First-principles data

* Ni2ZnGa (Fm-3m): r²SCAN plasma frequency 7.02 eV, rms electron group velocity at E_F 6.62 ×10⁵ m/s, ρλ 6.80 ×10⁻¹⁶ Ω m²
* PtV2S6 (C2/m): r²SCAN+rVV10 plasma frequency 1.93 eV, rms electron group velocity at E_F 3.76 ×10⁵ m/s, ρλ 53.2 ×10⁻¹⁶ Ω m², smallest intraband plasma frequency 0.51 eV, Drude plasma energy (maximum over directions) 3.11 eV, ρ_0λ along the best axis 22.2 ×10⁻¹⁶ Ω m²
* AuSn (Pnma): r²SCAN plasma frequency 7.72 eV, rms electron group velocity at E_F 11.0 ×10⁵ m/s, ρλ 9.65 ×10⁻¹⁶ Ω m², smallest intraband plasma frequency 7.63 eV, Drude plasma energy (maximum over directions) 7.87 eV, ρ_0λ along the best axis 9.50 ×10⁻¹⁶ Ω m²
* Mg2Zn3Sn (P6_3/mmc): r²SCAN plasma frequency 5.99 eV, rms electron group velocity at E_F 9.55 ×10⁵ m/s, ρλ 14.2 ×10⁻¹⁶ Ω m², smallest intraband plasma frequency 4.73 eV, Drude plasma energy (maximum over directions) 7.94 eV, ρ_0λ along the best axis 8.60 ×10⁻¹⁶ Ω m²